First-principles data

the decomposition of surface-bound CH3CH(CH3)OH to surface-bound CH3CH(CH3)O and H on Ru(0001) with 2.9 coadsorbed CH2CHCH2 per nm² (1.02 nm² cell) was studied in RPBE//rev-vdW-DF2 (remark: the reactant is unbound in this method, so this means little), where its activation energy from the adsorbed reactant equals 0.67 eV.

layered hexagonal (held flat) GaN with Zn on 12.5% of the cation sites and W on 4.17% of the cation sites (stress-free, one quasi-random Ga40Zn6W2N48 cell) was studied in r2SCAN+rVV10, where its cell volume per cation equals 22.52 Å³ and its c/a equals 1.426.

Within binary-encounter-Bethe (BEB) theory on G0W0 levels//ωB97X-D3(BJ), gaseous Fe(OH)2 (name: dihydroxoiron) (remark: not checked against measurements) is found to have an electron-impact total ionization cross section (TICS) at 70 eV of 7.83 Å², an electron-impact total ionization cross section (TICS) at 100 eV of 8.08 Å², an electron-impact total ionization cross section (TICS) at 200 eV of 7.18 Å², an electron-impact total ionization cross section (TICS) at 500 eV of 4.70 Å² and an electron-impact total ionization cross section (TICS) at 1000 eV of 2.99 Å².

P on As's site at the As core of the 30° Shockley partial in GaAs (space group F-43m) (Burgers vector 1/6⟨112⟩, line along ⟨110⟩, glide plane (111), core structure: glide set, with its core atoms paired along the line, one defect per 16.0 Å of line) was studied in HSE06 on r2SCAN geometries (remark: not checked against measurements), where its stable q (core site, EF − EV = Eg/2) equals 0.00 e and its equilibrium charge state q in the bulk for EF = E_VBM + Eg/2 equals 0.00 e.

Within RPBE//r2SCAN+rVV10, the reaction Zr(OiPr)4* → Zr vacancy + Zr(OiPr)4(g) at a top Zr atom (originally bonded to 6 F; already out on the surface, 6.4 Å from its lattice site) on fluorinated m-ZrO2(-111) with 18.0 F/nm² (in a rebuilt form of the surface, 1.33 nm² cell) (remark: not checked against measurements; includes a rearrangement of the surface; the surface has many rebuilt forms, and lower ones may exist; the surface is metastable, as it has a lower form) is found to have an energy required for desorption of the etch product of -0.24 eV.

The reaction Sr* + PMe3(g) → Sr(PMe3)* at a top Sr atom (originally bonded to 7 F) on SrF2 (111) (1.29 nm² cell) was studied in rev-vdW-DF2//r2SCAN+rVV10 (remark: not checked against measurements), where its reaction energy ΔE for taking up the ligand equals -0.48 eV.

A pair made of calcium at the gallium position and lithium at the gallium position in wurtzite gallium mononitride (space group P6_3mc) (charge -2, spin 1/2, about Cs symmetry, nucleus: Ga with 4 N at 1.90 to 1.96 Å, 1.9 Å from the atom with the most spin, mean of 2 alike) was studied in PBEsol on HSE06 geometries, where its ⁶⁹Ga quadrupole coupling constant equals -11.0 MHz and its spin-up minus spin-down electron count in the atom's Voronoi cell equals -0.002 electrons.

Within PBEsol on HSE06 geometries, Pd on Al's site in α-Al2O3 (space group R-3c) (charge -1, spin 1, about C3 symmetry, nucleus: Al with 6 O at 1.84 to 2.01 Å, 2.8 Å from the atom with the most spin, mean of 3 alike) is found to have a ²⁷Al CQ of -1.65 MHz and a spin-up minus spin-down electron count in the atom's Voronoi cell of -0.002 electrons.

Within B2GP-PLYP-D3(BJ)//ωB97X-D3(BJ), the gas-phase dissociative electron attachment e⁻ + MgCp(iPr) → MgCp + iPr⁻ (remark: not checked against measurements) is found to have a thermochemical threshold at 0 K of 2.51 eV.

A Ga atom (bonded to 5 O at 1.88 to 1.98 Å) (the higher in coupling of 2 such) in amorphous InGaO_x (In/Ga = 1/5) (defect-free, quenched sample 7) was studied in DFT (r2SCAN) (remark: such values missed their lab check; a learned potential made the glass), where its ⁷¹Ga C_Q equals 19.1 MHz and its quadrupole asymmetry parameter η equals 0.44.

An N atom (in C6H18N3Sn; bonded to 2 C and Sn; one of 3 alike) of the adsorbed product of the step O-H* + Sn(NMe2)4 → O-Sn(NMe2)3* + HNMe2 on Si(100)-(2×1), with one OH and one H on each dimer, and every OH on the same side of the row (coverage 0.85 per nm²) was studied in r2SCAN on r2SCAN+rVV10 geometries (remark: the surface is metastable, as it has a lower form; the product may have lower forms), where its net Bader charge of the nitrogen atom in the ground state equals -1.30 e, its Bader atomic charge q(N) in the core-hole final state, hole charge counted equals -1.18 e, its ΔN_Bader of the adsorbate (core-hole state minus ground state, overestimates charge transfer) equals 0.15 and its range of initial-state N 1s core-level shifts among like atoms (max − min) equals 0.44 eV.

The reaction Si-O + HBr → Si-Br + H-O of one molecule with one Si-O bond in Si28B6P4O75 model of BPSG with three B and two P for every 14 Si (at one 1.61 Å bond picked as typical, with the attacked Si bonded to 4 O, and the leaving O to 2 Si at an angle of 150° to the bond) was studied in PBE0-D3(BJ) on r2SCAN+rVV10 geometries (remark: not checked against measurements; the glass is a bond-switching model), where its E(pre-reaction complex) − E(empty glass) − E(free molecule) equals -0.37 eV.

Within B3LYP-D4/C-PCM, the second reaction intermediate (IM2) in the aqueous-phase Si–N scission of the SiCN model cluster SiF3-NHSi(CH3)3 by HF (3 further explicit waters, etchant at 1 mol/L, associative path; at this point: adduct) is found to have an interatomic distance r(Si-N) for the bond to the departing group of 1.817 Å.

Within DFT (r2SCAN), bromine at an interstitial site in trinickel silicide (space group Pm-3m) (most stable site, Br takes a site of Si and pushes that atom out, Br next to 10 Ni, one Si atom moved from its own site to a site of Ni, host Ni displaced off the lattice sites, Br taken from HBr with release of H2) (remark: not checked against measurements; the small cell strains the interstitial, raising its energy) is found to have an E_sol (no ZPE) of 8.30 eV and a ZPE-corrected solution energy of 8.31 eV.

Within ωB97M-V/SMD//B3LYP-D4, aqueous-phase Si–C scission by H3PO4 in the Si(OH)2F-CH2SiH3 cluster model of SiC or SiCO (3 further explicit waters, etchant at 1 mol/L, associative path) (remark: this method missed its lab check; the change with temperature is unreliable) is found to have a largest free energy barrier at 80 °C measured from the reactants or any preceding minimum of 177.7 kJ mol⁻¹, a log10 of the Eyring rate constant per bond (s⁻¹) at 80 °C and 1 M etchant of -13.4, a largest free energy barrier at 160 °C measured from the reactants or any preceding minimum of 196.2 kJ mol⁻¹ and a log10 of the Eyring rate constant per bond (s⁻¹) at 160 °C and 1 M etchant of -10.7.

An O atom (bonded to 1 In and 3 Zn at 1.96 to 2.23 Å) in amorphous In-Zn oxide (In:Zn = 1:3) (defect-free, quenched sample 7) was studied in DFT (r2SCAN) (remark: such values missed their lab check; a learned potential made the glass), where its C_Q(¹⁷O) equals -2.21 MHz and its quadrupole asymmetry parameter η equals 0.61.

the reaction RhCl(PF3)2* + Si* → Rh(PF3)2* + SiCl* on Rh(100) was studied in r2SCAN+rVV10//rev-vdW-DF2 (remark: this method puts whole depositions too far uphill; a bond is so stretched that an adsorbate may be little more than its pieces; a ligand is bound by another atom than usual), where its reaction energy with each species adsorbed separately equals -0.19 eV.

A pair made of fluorine at the oxygen position and tin at the silicon position in alpha-quartz silicon(IV) oxide (charge 0, C1 symmetry, local vibrational mode: the only one, mainly a stretch of Si-F, in a phonon gap) was studied in RPBE at r2SCAN's lattice (remark: its lab check passed, but had no case like this), where its mode frequency (harmonic) equals 904 cm⁻¹.

Within DFT (PBEsol), the Ruddlesden-Popper phase Ba4Hf3O10 ((001) film at 0% biaxial strain, space group I4/mmm, the ideal Ruddlesden-Popper cell's axes a ≤ b, single domain at 0 K and fixed strain) (remark: not checked against measurements; its symmetry isn't settled) is found to have an average static dielectric constant of 36.9, a static dielectric constant perpendicular to the film of 26.5, an a-axis static dielectric constant of 42.1, a static permittivity in the b direction of 42.1 and a c-axis static κ of 26.5.

An O atom (in C4H9O; bonded to C, and to Ti of the surface; accepting an H bond from O) of the adsorbed product of the step OH* + tBuOH → OtBu* + H2O on OH-terminated anatase TiO2(001) (4.7 terminal OH nm⁻²) (coverage 0.78 per nm²) was studied in r2SCAN ΔSCF on r2SCAN+rVV10 geometries (remark: the real surface's full reconstruction is left out; the product may have lower forms), where its binding energy Eb of the oxygen 1s level with respect to the vacuum level of the surface without adsorbates (calibrated to one measured line) equals 536.55 eV, its O 1s binding energy shift relative to the substrate peak equals 0.89 eV, its O 1s BE shift from the substrate line (initial-state part only) equals 0.22 eV and its core-hole screening contribution to the O 1s BE shift relative to the substrate signal equals 0.67 eV.

Within DFT (r2SCAN), a pair made of carbon at the silicon position and a nitrogen vacancy defect in beta-trisilicon tetranitride (on the N site with 3 Si neighbours at a mean 1.73 Å, net spin 0 μB at charge +3 and 1 μB at charge +2) (remark: one charge is never the lowest (negative U); this method missed its lab check) is found to have a (+2/+3) defect level above the top of the valence band of 0.47 eV and a (+2/+3) defect level below the bottom of the conduction band of 4.51 eV.

gaseous RuH(OH)Cl4 was studied in ωB97X-V (remark: a structure keeps a stray imaginary mode; spin-contaminated; a species has a lower, rearranged form), where its μ_tot equals 1.95 D.

Within DFT (r2SCAN), an O atom (neighbours Ga at 1.97 Å (which has 6 O), In at 2.14 Å (6 O), In at 2.23 Å (6 O), In at 2.47 Å (5 O); 3.54 Å from the defect) at an O vacancy holding one H (charge -1; as H on metal; the missing O was bonded to 3 In and 1 Ga; nearest metals Ga at 1.7 Å, In at 2.0 Å, In at 2.4 Å, In at 2.7 Å and In at 2.9 Å) in amorphous InGaO_x (In/Ga = 1/1) (remark: not checked against measurements; a learned potential made the glass; the structure isn't a minimum in HSE06; it may ionize in a larger cell; metals trap two of the electrons, and in HSE06 such forms are almost never as stable as charge +1; without the cell's charged background, about 0.2 eV higher per unit of positive charge; with the core hole its sign may differ) is found to have an initial-state O 1s core-level shift (CLS) from the mean O binding energy in the defect-free film of -0.54 eV and an initial-state O 1s core-level binding energy shift relative to the same atom in the defect-free structure of -0.36 eV.

Iridium at the niobium position in ζ-niobia was studied in DFT (r2SCAN), where its Ir–O nearest-neighbour bond length for charge +1 equals 1.82 Å, its iridium displacement from the lattice site in the +1 charge state equals 0.17 Å, its Ir–O nearest-neighbour bond length for charge -1 equals 1.93 Å, its iridium displacement from the lattice site in the -1 charge state equals 0.22 Å, its Ir–O nearest-neighbour bond length for charge -2 equals 1.97 Å and its iridium displacement from the lattice site in the -2 charge state equals 0.23 Å.